Calculated properties

formula; symmetry; system; method; avg. NN distance rNN [angstrom]; vertical distance between the film's topmost and bottommost nuclei [angstrom]; shortest interatomic distance [angstrom]
CaCo4Si4Zr; C2/m; (010) surface, 7.6 Å film; DFT-PBEsol; 2.337; 6.127; 2.177
beta-N4Si3; -; (0001) surface, 7.3 Å film; DFT-PBEsol; 1.687; 6.422; 1.614